Computed values

* 4H-SiC (space group P63mc), Ga on C's site, 4H polytype, hexagonal (h) C site, charge +1, 2 unpaired electrons, no free-carrier scattering, 1e20 defects/cm³, averaged over directions: r2SCAN + T-matrix and Boltzmann transport (remark: this method missed its lab check on dopants that give free carriers; leaves out scattering by the defect's spin or reorientation) lattice thermal conductivity at 300 K (with only the defect's mass change) 206 W/(m K)
* zinc-blende aluminium arsenide (space group #216), B atom occupying an As lattice site, charge -2, no free-carrier scattering, 1e20 defects/cm³: HSE06 (partly with r2SCAN force constants) + T-matrix and Boltzmann transport (remark: the same calculation in r2SCAN missed its lab check on dopants that give free carriers) lattice thermal conductivity at 300 K (with only the defect's mass change) 58.3 W/(m K)
* zinc-blende gallium monoarsenide (space group #216), P atom occupying an As lattice site, neutral, 1e20 defects/cm³: PBEsol (partly with r2SCAN force constants) + T-matrix and Boltzmann transport (remark: the same calculation in r2SCAN missed its lab check) lattice thermal conductivity at 300 K (with only the defect's mass change) 33.1 W/(m K), lattice thermal conductivity at 300 K (with only the defect's force-constant change) 35.3 W/(m K)
* baddeleyite (zirconium(IV) oxide), As atom occupying a Zr lattice site, charge -1, no free-carrier scattering, 1e20 defects/cm³, averaged over directions: PBEsol (partly with r2SCAN force constants) + T-matrix and Boltzmann transport (remark: the same calculation in r2SCAN missed its lab check on dopants that give free carriers; the defect's scattering is probably a little low; the host's anharmonic force constants fit less well than usual) lattice thermal conductivity at 300 K (free paths limited by boundaries to 20 nm) 4.77 W/(m K), lattice thermal conductivity at 300 K (free paths limited by boundaries to 100 nm) 6.94 W/(m K), lattice thermal conductivity at 300 K (free paths limited by boundaries to 1000 nm) 9.07 W/(m K)
* cubic boron monoarsenide, Zr atom occupying a B lattice site, charge +1, Zr relaxed off the site, no free-carrier scattering: PBEsol (partly with r2SCAN force constants) + T-matrix and Boltzmann transport (remark: the same calculation in r2SCAN missed its lab check on dopants that give free carriers; rough, as it's largely extrapolated to long waves; from a small supercell, whose images affect the defect strongly) lattice thermal conductivity at 300 K (1e21 defects/cm³) 34.0 W/(m K)
* 2H-aluminium nitride, W interstitial, neutral, 1e20 defects/cm³, averaged over directions: r2SCAN + T-matrix and Boltzmann transport (remark: this method missed its lab check) lattice thermal conductivity at 300 K (free paths limited by boundaries to 20 nm) 22.1 W/(m K), lattice thermal conductivity at 300 K (free paths limited by boundaries to 100 nm) 37.1 W/(m K), lattice thermal conductivity at 300 K (free paths limited by boundaries to 1000 nm) 51.6 W/(m K)
* rhombohedral IGZO (ZnInGaO₄) (space group #160), Ta atom occupying a Ga lattice site, ordered model, charge +2, no free-carrier scattering, 1e20 defects/cm³, averaged over directions: HSE06 (partly with r2SCAN force constants) + T-matrix and Boltzmann transport (remark: the same calculation in r2SCAN missed its lab check on dopants that give free carriers; the real, disordered material conducts heat much less well) lattice thermal conductivity at 300 K (with only the defect's mass change) 21.9 W/(m K)
* wurtzite zinc monoxide (space group #186), Sn atom occupying a Zn lattice site, charge +2, no free-carrier scattering, 1e20 defects/cm³: r2SCAN + T-matrix and Boltzmann transport (remark: this method missed its lab check on dopants that give free carriers; the defect's scattering is probably a little low; the change in the bonds probably reaches beyond the atoms calculated) lattice thermal conductivity at 300 K (perpendicular to c) 32.5 W/(m K), lattice thermal conductivity at 300 K (along c) 33.0 W/(m K)
* diamond (carbon), substitutional Ir, charge +1, no free-carrier scattering: HSE06 (partly with r2SCAN force constants) + T-matrix and Boltzmann transport (remark: the same calculation in r2SCAN missed its lab check on dopants that give free carriers; from a small supercell, whose images affect the defect strongly) lattice thermal conductivity at 300 K (1e17 defects/cm³) 2570 W/(m K), lattice thermal conductivity at 300 K (1e18 defects/cm³) 2380 W/(m K), lattice thermal conductivity at 300 K (1e19 defects/cm³) 1610 W/(m K), lattice thermal conductivity at 300 K (1e20 defects/cm³) 511 W/(m K)
* cassiterite (tin(IV) oxide), Zr atom occupying a Sn lattice site, neutral, averaged over directions: r2SCAN + T-matrix and Boltzmann transport (remark: this method missed its lab check) lattice thermal conductivity at 300 K (1e17 defects/cm³) 47.1 W/(m K), lattice thermal conductivity at 300 K (1e18 defects/cm³) 47.1 W/(m K), lattice thermal conductivity at 300 K (1e19 defects/cm³) 46.7 W/(m K), lattice thermal conductivity at 300 K (1e20 defects/cm³) 43.7 W/(m K), lattice thermal conductivity at 300 K (1e21 defects/cm³) 32.3 W/(m K)
* β-trisilicon tetranitride (space group #176), Cr atom occupying a Si lattice site, neutral, 2 unpaired electrons, 1e20 defects/cm³: HSE06 (partly with r2SCAN force constants) + T-matrix and Boltzmann transport (remark: the same calculation in r2SCAN missed its lab check; leaves out scattering by the defect's spin or reorientation; this method makes the pure crystal's conductivity far too high) lattice thermal conductivity at 300 K (perpendicular to c) 84.2 W/(m K), lattice thermal conductivity at 300 K (along c) 156 W/(m K)
* hexagonal gallium mononitride, Mo atom occupying a Ga lattice site, charge +1, 2 unpaired electrons, no free-carrier scattering, 1e20 defects/cm³: r2SCAN + T-matrix and Boltzmann transport (remark: this method missed its lab check on dopants that give free carriers; the defect's scattering is probably a little low; leaves out scattering by the defect's spin or reorientation) lattice thermal conductivity at 300 K (perpendicular to c) 147 W/(m K), lattice thermal conductivity at 300 K (along c) 133 W/(m K)
* diamond cubic elemental silicon (space group #227), substitutional Br, charge +1, no free-carrier scattering: PBEsol (partly with r2SCAN force constants) + T-matrix and Boltzmann transport (remark: the same calculation in r2SCAN missed its lab check on dopants that give free carriers; rough, as its electronic state depends on the k-points) lattice thermal conductivity at 300 K (1e17 defects/cm³) 130 W/(m K), lattice thermal conductivity at 300 K (1e18 defects/cm³) 125 W/(m K), lattice thermal conductivity at 300 K (1e19 defects/cm³) 99.7 W/(m K), lattice thermal conductivity at 300 K (1e20 defects/cm³) 52.7 W/(m K)
* monoclinic gallium sesquioxide, Si atom occupying a Ga lattice site, tetrahedral Ga site, charge +1, no free-carrier scattering, averaged over directions: PBEsol (partly with r2SCAN force constants) + T-matrix and Boltzmann transport (remark: the same calculation in r2SCAN missed its lab check on dopants that give free carriers; the defect's scattering is probably a little low) lattice thermal conductivity at 300 K (1e17 defects/cm³) 17.0 W/(m K), lattice thermal conductivity at 300 K (1e18 defects/cm³) 16.9 W/(m K), lattice thermal conductivity at 300 K (1e19 defects/cm³) 16.8 W/(m K), lattice thermal conductivity at 300 K (1e20 defects/cm³) 15.3 W/(m K), lattice thermal conductivity at 300 K (1e21 defects/cm³) 10.1 W/(m K)
* zinc-blende ZnSe (space group #216), B atom occupying a Zn lattice site, charge +1, no free-carrier scattering, 1e20 defects/cm³: HSE06 (partly with r2SCAN force constants) + T-matrix and Boltzmann transport (remark: the same calculation in r2SCAN missed its lab check on dopants that give free carriers; the defect's scattering is probably a little low) lattice thermal conductivity at 300 K (free paths limited by boundaries to 20 nm) 3.44 W/(m K), lattice thermal conductivity at 300 K (free paths limited by boundaries to 100 nm) 6.44 W/(m K), lattice thermal conductivity at 300 K (free paths limited by boundaries to 1000 nm) 10.6 W/(m K)
* cubic gallium monophosphide, F atom occupying a P lattice site, charge +2, F relaxed off the site, no free-carrier scattering, 1e20 defects/cm³: PBEsol (partly with r2SCAN force constants) + T-matrix and Boltzmann transport (remark: the same calculation in r2SCAN missed its lab check on dopants that give free carriers; the defect's scattering is probably a little low) lattice thermal conductivity at 300 K (free paths limited by boundaries to 20 nm) 5.62 W/(m K), lattice thermal conductivity at 300 K (free paths limited by boundaries to 100 nm) 9.94 W/(m K), lattice thermal conductivity at 300 K (free paths limited by boundaries to 1000 nm) 15.4 W/(m K)